First-principles data

| crystal | space group | case | theory | remark | result |
|---|---|---|---|---|---|
| homogeneous gas reaction in which SiH(OCH<sub>3</sub>)<sub>3</sub> and SiH<sub>4</sub> swap ligands to yield SiH<sub>2</sub>(OCH<sub>3</sub>)<sub>2</sub> and SiH<sub>3</sub>OCH<sub>3</sub> | - | - | transition-state theory with Eckart tunneling on r²SCAN-D4//ωB97X-D3(BJ) | not checked against measurements; part of the path wasn't followed, so the barrier may be higher | common logarithm of the high-pressure limiting rate coefficient in cm³ molecule⁻¹ s⁻¹ at 100 °C -28.7; common logarithm of the high-pressure limiting rate coefficient in cm³ molecule⁻¹ s⁻¹ at 200 °C -25.6; common logarithm of the high-pressure limiting rate coefficient in cm³ molecule⁻¹ s⁻¹ at 300 °C -23.5; common logarithm of the high-pressure limiting rate coefficient in cm³ molecule⁻¹ s⁻¹ at 400 °C -22.0 |
| HfO2 on In-terminated InP(001) | - | In atom (bonded to 2 O at 2.06 to 2.32 Å and 2 P at 2.52 to 2.55 Å; 2.6 Å from the defect's centre; 0.8 Å into the InP from the interface) at interstitial H (charge +1; at the interface) in a stack | HSE06 ΔSCF | atoms' shifts narrowly missed their lab check; one small model of the interface | ΔE<sub>B</sub>(In 3d) relative to the same atom in the defect-free system 0.38 eV |
| HCHO* → HCO* + H* on Mo(110) precovered with 3.6 PF<sub>3</sub>/nm² | - | supercell area of 1.12 nm² | harmonic transition-state theory on optB88-vdW//rev-vdW-DF2 | the same calculation in rev-vdW-DF2 missed its lab check on clean surfaces' barriers | 200 °C forward rate constant, log10(k/s⁻¹) 9.8; 300 °C forward rate constant, log10(k/s⁻¹) 10.4; 400 °C forward rate constant, log10(k/s⁻¹) 10.8; log10 of the site-normalized backward rate constant in s⁻¹ at unit coverages, 300 °C 6.2 |
| amorphous In-Zn oxide (In:Zn = 1:2) | - | O atom (bonded to 2 In and 2 Zn; 2.96 Å from the defect) at an O vacancy holding one H (charge +1; as H on metal; the missing O was bonded to 1 In and 3 Zn; nearest metals Zn at 1.7 Å, Zn at 2.0 Å, Zn at 2.3 Å, In at 2.8 Å and In at 3.1 Å) | DFT-r2SCAN | not checked against measurements; a learned potential made the glass; includes a lasting rearrangement of the glass; without the cell's charged background, about 0.2 eV higher per unit of positive charge; with the core hole its sign may differ | O 1s binding energy shift in the initial-state approximation, relative to the O mean in the pristine film 0.07 eV; O 1s binding energy shift in the initial-state approximation, relative to the same atom without the defect 0.13 eV |
| Al | Fm-3m | substitutional molybdenum impurity (Mo<sub>Al</sub>) | RPBE on r²SCAN geometries | not checked against measurements | dissolution energy of Mo, referenced to bulk Mo -0.69 eV |
| O at an interstitial site near the interface between (001)-oriented bixbyite In<sub>2</sub>O<sub>3</sub> and an amorphous Al<sub>2</sub>O<sub>3</sub> overlayer | - | 2.7 Å into the amorphous Al2O3 from interface 2, bonded to 1 Al + 1 In + 1 O at charge +2, bonded to 3 Al at charge -2 | DFT-HSE06 | one site in one model; one charge is only metastable; the defect moves or rebonds away from this site; not converged with the cell's size; its depth differs with its charge; this method missed its lab check | 0/-2 thermodynamic transition level with respect to the VBM of bixbyite In<sub>2</sub>O<sub>3</sub> 2.75 eV; transition level below conduction band of bixbyite In2O3 (0/-2) -0.15 eV; (0/-2) charge transition level above the a-Al<sub>2</sub>O<sub>3</sub> VBM 2.40 eV; (0/-2) charge transition level below the CBM of amorphous Al<sub>2</sub>O<sub>3</sub> 3.04 eV; -1/-2 thermodynamic transition level with respect to the VBM of bixbyite In<sub>2</sub>O<sub>3</sub> 2.64 eV; transition level below conduction band of bixbyite In2O3 (-1/-2) -0.04 eV |
| zircon-type HfSiO<sub>4</sub> | - | platinum at an interstitial site (Pt<sub>i</sub>) | DFT-r2SCAN | the spin is unsure; a lower state may be missing | no. of unpaired electrons for defect charge -4 0.0; on-site magnetic moment of Pt in the +3 charge state, integrated over the PAW sphere 0.56 Bohr magnetons; on-site magnetic moment of Pt in the +1 charge state, integrated over the PAW sphere 0.62 Bohr magnetons |
| a-In–Ga–Zn–O with cation ratio In:Ga:Zn = 2:1:1 | - | O atom (bonded to 3 In and 1 Ga; 3.13 Å from the defect) at an O vacancy holding one H (charge +1; as H on metal; the missing O was bonded to 3 In; nearest metals In at 1.9 Å, In at 2.1 Å, In at 2.3 Å, In at 3.1 Å and Ga at 3.3 Å) | LAK on r²SCAN geometries | such values missed their lab check; a learned potential made the glass | ¹⁷O NMR quadrupolar coupling parameter C_Q -2.23 MHz |
| a single Au adatom on Ti(0001) under 1.5% of biaxial tension | - | - | r²SCAN+rVV10 | this method missed its lab check on metal adatoms | adsorption energy relative to the free atom (negative = bound) -4.436 eV |
| CH<sub>3</sub>CH(CH<sub>3</sub>)OH(ads) → CH<sub>3</sub>CH(CH<sub>3</sub>)O(ads) + H(ads) on acetylacetonate-covered Rh(111) (1.9 ligands/nm²) | - | 1.57 nm² cell, acac: acetylacetonate | harmonic transition-state theory on optB88-vdW//rev-vdW-DF2 | the same calculation in rev-vdW-DF2 missed its lab check on clean surfaces' barriers; the barrier may be too high, as the path starts above the reactants' lowest state; any barrier to entering the layer is left out; may be too fast, as any rise to the separated fragments isn't counted | log10 of the reactive uptake coefficient at 300 °C, excluding site blocking by the layer -2.4 |
| Cu_Sc at the CSL interface between Al<sub>3</sub>Sc(111) and wurtzite AlN(000-1) with N termination of the AlN | - | 1.16 nm² of interface per solute atom, surface cell ratio 4:13, relative rotation 13.9°, residual AlN strain 3.2% / 3.2% | DFT-PBEsol | not checked against measurements; an idealized interface, with no sites tried inside the AlN | solute segregation energy to the energetically preferred site from a substitutional site in bulk Al<sub>3</sub>Sc (negative if bound) -1.49 eV |
| diffusion of the Si vacancy along the coincidence interface of tetragonal MoSi2(110) with Si-terminated 3C-SiC(111) | - | 4:9 lattice match, 0.1° rotation, strains of -2% and -2.3% in SiC | DFT-PBEsol | the same calculation in r2SCAN missed its lab check; an idealized interface | point-defect segregation energy from bulk MoSi<sub>2</sub> (negative if exothermic) -0.49 eV |
| monoclinic HfO<sub>2</sub> | P2<sub>1</sub>/c | defect pair of strontium at the hafnium position and an oxygen vacancy (Sr<sub>Hf</sub>–V<sub>O</sub>), 3-fold Hf-coordinated O site, mean distance 2.08 Å, total magnetic moment 1 μB for q = +1 and 0 μB for q = 0 | DD-r²SCAN | one charge is never the lowest (negative U); such values missed their lab check | effective mode energy in charge state +1, one-dimensional +1/0 configuration coordinate 30 meV; ΔE<sub>rel</sub> at q = 0, initial geometry q = +1 1.39 eV; Huang-Rhys parameter for charge state 0, from the relaxed geometry of charge state +1 38; effective mode energy in charge state 0, one-dimensional +1/0 configuration coordinate 32 meV; emission linewidth at 0 K for electron capture by the +1 charge state 0.57 eV |
| cubic Sc2O3 | Ia-3 | Al on Sc's site next to Al on Sc's site, charge +1, C1 symmetry | DFT-r2SCAN | - | avg. Al–O separation (3 O neighbours, Al of the defect nearer to its closest O) 1.881 Å; mean bond length d_Al–O over 5 bonds of the defect Al whose shortest bond to O is the longer of the two 1.948 Å; total magnetic moment (spin contribution) 1 Bohr magnetons |
| gaseous Zn(EtCp) | - | name: (ethylcyclopentadienyl)zinc | G0W0@ωB97X-D3(BJ)//ωB97X-D3(BJ) | not checked against measurements | vertical ionization energy from occupied level 1 (counted from the HOMO, degenerate levels as one) 7.7 eV; vertical ionization energy from occupied level 2 (counted from the HOMO, degenerate levels as one) 8.3 eV; vertical ionization energy from occupied level 3 (counted from the HOMO, degenerate levels as one) 8.5 eV; vertical ionization energy from occupied level 4 (counted from the HOMO, degenerate levels as one) 12.2 eV; vertical ionization energy from occupied level 5 (counted from the HOMO, degenerate levels as one) 12.7 eV; vertical ionization energy from occupied level 6 (counted from the HOMO, degenerate levels as one) 13.1 eV |
| gas-phase ligand exchange Co(acac)2 + SiH(CH3)3 → CoH(acac) + Si(CH3)3(OC(CH3)(CHC(CH3)(O))) | - | acac: acetylacetonate | ωB97X-D3(BJ) | - | entropy change from the separated reactants to the quartet transition state at 298 K and 1 bar -177.5 J/(mol K); zero-point part of the activation enthalpy, quartet route, from infinitely separated reactants 3.0 kJ/mol |
| GaN | - | defect pair of fluorine at the nitrogen position and manganese at the gallium position (F<sub>N</sub>–Mn<sub>Ga</sub>), spin-polarized, total moment 4 μB at charge state 0 and 5 μB at charge state -1 | HISS | one charge is never the lowest (negative U); may be a broken-symmetry spin state; it has rearranged away from the named sites; such values missed their lab check | 0 K emission peak width (FWHM) for capture of a VBM hole by the -1 charge state 0.46 eV |
| bare Cu(111) | - | surface Cu atom (bonded to 9 Cu, and to C of the adsorbate; 0.2 Å above the adsorbate-free surface's top heavy atom; one of 2 alike) beside the adsorbed product of the step W(CO)6 → W(CO)5* + CO*, coverage 1.14 per nm² | PBEsol ΔSCF on r²SCAN+rVV10 geometries | its lab check passed, but had no case like this; the product may have lower forms | Cu 2p3/2 core-level binding energy relative to E<sub>F</sub> (calibrated against one experimental peak) 932.65 eV; ΔBE(Cu 2p3/2) vs. the substrate peak -0.16 eV |
| 4H-SiC | P6<sub>3</sub>mc | molybdenum at an interstitial site (Mo<sub>i</sub>), 4H polytype, charge +1, spin 1/2, about C3v symmetry, nucleus: Si with 4 C at 1.86 to 1.89 Å, 4.91 Å from the atom with the most spin, mean of 3 alike | DD-PBE0 on HSE06 geometries | the isotropic part lacks core polarization | Fermi-contact hyperfine coupling a for silicon-29 -5.92 MHz; A<sub>dip</sub>(²⁹Si) (A∥ = A<sub>iso</sub> + 2A_dip) -0.38 MHz |
| V_O in amorphous In-Nb-O (In:Nb = 5:1 at. ratio) | - | mean across sites | HSE06 (relaxed in HSE06) | a learned potential made the glass; not checked against measurements | E<sub>m</sub>,min for one vacancy hop, q = +2 0.55 eV |
| amorphous In-Zn oxide (In:Zn = 5:1) | - | In atom (bonded to 5 O; 3.64 Å from the defect) at an O vacancy (charge +2; the missing O was bonded to 3 In; nearest metals In at 1.9 Å, In at 2.1 Å, In at 3.0 Å, In at 3.6 Å and In at 3.7 Å) | DFT-r2SCAN | such values missed their lab check, which had only other elements; a learned potential made the glass; includes a lasting rearrangement of the glass | ¹¹⁵In quadrupolar coupling constant C_Q 326 MHz; asymmetry parameter of the nuclear quadrupole interaction 0.33 |
| amorphous Ga-Zn oxide (Ga:Zn = 1:5) | - | Zn atom (bonded to 4 O at 1.94 to 2.23 Å), defect-free, quenched sample 3 | DFT-r2SCAN | such values missed their lab check; a learned potential made the glass | ⁶⁷Zn quadrupolar coupling constant C_Q 21.3 MHz; asymmetry parameter of the nuclear quadrupole interaction 0.40 |
| reactant complex of the gas-phase ligand exchange SnCl2 + Si(CH3)3(N(CH3)2) → Sn(N(CH3)2)Cl + SiCl(CH3)3 | - | 2S+1 = 1 | ωB97X-D3(BJ) | - | Sn-Cl internuclear distance for the bond broken in going from reactants to products 2.40 Å; MBO of the Sn–Cl bond that breaks in the reaction 0.84; Si-N internuclear distance for the bond broken in going from reactants to products 1.81 Å; MBO of the Si–N bond that breaks in the reaction 0.83; Sn–N distance (bond formed in the reaction) 2.39 Å; bond order (Mayer) of the Sn–N bond formed on going from reactants to products 0.35 |
| dissociation of adsorbed CoO(Me-amd) into adsorbed CoO and adsorbed Me-amd on Co(0001) | - | Me-amd: N,N'-dimethylacetamidinate | harmonic transition-state theory on r²SCAN+rVV10//rev-vdW-DF2 | the same calculation in rev-vdW-DF2 missed its lab check on barriers; the saddle has no imaginary mode on a rigid slab | 200 °C forward rate constant, log10(k/s⁻¹) 2.9; 300 °C forward rate constant, log10(k/s⁻¹) 4.5; 400 °C forward rate constant, log10(k/s⁻¹) 5.7; log10 of the site-normalized backward rate constant in s⁻¹ at unit coverages, 300 °C 6.6 |
| amorphous Ga-Zn-O with Ga:Zn = 2:1 | - | O atom (neighbours Ga at 1.82 Å (which has 4 O), Ga at 1.91 Å (4 O), Ga at 1.92 Å (4 O); 1.72 Å from the defect) at an O vacancy (charge +2; the missing O was bonded to 2 Ga and 1 Zn; nearest metals Ga at 1.8 Å, Zn at 2.3 Å, Ga at 2.4 Å, Ga at 3.1 Å and Ga at 3.1 Å) | r²SCAN with half a core hole | such values missed their lab check; a learned potential made the glass | defect-induced shift of the same atom's O K-edge onset 0.34 eV; centre-of-gravity shift of the O K-edge absorption spectrum with respect to the same atom in the defect-free cell -0.09 eV |
| As-doped layered hexagonal AlN, held flat, with As on 4.17% of anion sites | - | unstrained Al<sub>48</sub>N<sub>46</sub>As<sub>2</sub> supercell | DFT-PBEsol | not checked against measurements | relative energy (wurtzite phase = 0) 251.5 meV per formula unit |
| unmodified nickel (111) | - | ordered monolayer of the phosphonic acid C6H7O3P (R-PO(OH)2 → RPO3* + H2, R = phenyl), molecules packed at 4.81 per nm², 2 to a cell | rev-vdW-DF2 | this kind of calculation missed its lab check; such changes were mostly too negative | work function change upon coating -1.37 eV |
| amorphous Ga2O3 | - | H atom (neighbours Ga at 1.58 Å (which has 4 O); nearest O at 2.57 and 2.62 Å; H at 2.26 Å) at an O vacancy holding two H (charge 0; as two H on metals; the missing O was bonded to 3 Ga; nearest metals Ga at 1.8 Å, Ga at 1.9 Å, Ga at 2.0 Å, Ga at 2.8 Å and Ga at 3.2 Å) | LAK on r²SCAN geometries | such values missed their lab check, which had only other elements; a learned potential made the glass | electric quadrupole coupling constant C_Q of the ²H nucleus 0.075 MHz; asymmetry parameter of the nuclear quadrupole interaction 0.06 |
| the reaction Ru(CH2CHCHCH2)(CO)3* → Ru(CH2CHCHCH2)(CO)2* + CO* on Ru(0001) precovered with 10.1 O per nm² | - | 1.59 nm² cell | rev-vdW-DF2 | the barrier may be too high, as the path starts above the reactants' lowest state; the saddle has no imaginary mode on a rigid slab | Ru-O bond length in the transition state (breaking bond) 3.10 Å; Bader charge on the adsorbate in the transition state (net) 0.02 e; ZPE correction to the forward barrier -0.03 eV |
| monoclinic ZrO<sub>2</sub> | P2<sub>1</sub>/c | carbon at an interstitial site (C<sub>i</sub>), spin magnetic moments of 0 and 1 μB in charge states 0 and -1, respectively, metastable in charge state 0 | DFT-r2SCAN | one charge is never the lowest (negative U) | mass-weighted displacement ΔQ between charge states 0 and -1 2.89 amu^½ Å; largest shift in atomic position between the relaxed 0 and -1 charge states 0.44 Å |
| α-cristobalite SiO2(101) with 4.9 single silanols per nm² | - | reaction O-V(NMe2)3* → O-VH(NMe2)2* + MeN=CH2 (β-hydride elimination; following O-H* + V(NMe2)4 → O-V(NMe2)3* + HNMe2; the grafted V is bonded to one O of the surface), 1.63 nm² cell | HSE06-D3(BJ)//r²SCAN+rVV10 | not checked against measurements; the initial surface has a lower form; the reference surface isn't in its lowest form | overall reaction energy, products separated 2.18 eV; reaction energy to the separated products at the best site found 2.08 eV; reaction energy to the adsorbed products, before desorption 1.40 eV |
| amorphous In-Ga-O with In:Ga = 2:1 | - | In atom (with a share of the trapped electrons; neighbours O at 2.12, 2.14, 2.20, 2.24 and 2.36 Å; nearest metal Ga at 3.08 Å; 2.83 Å from the defect) at interstitial H (charge -1; as a hydroxyl; nearest metals In at 2.5 Å, Ga at 2.7 Å, In at 2.8 Å, In at 2.8 Å and Ga at 2.9 Å) | r²SCAN ΔSCF | not checked against measurements; a learned potential made the glass; it may ionize in a larger cell; metals trap two of the electrons, and in HSE06 such forms are almost never as stable as charge +1; includes a lasting rearrangement of the glass; without the cell's charged background, about 0.2 eV higher per unit of positive charge | In 3d core-level binding energy shift relative to the In average in the defect-free film -0.17 eV |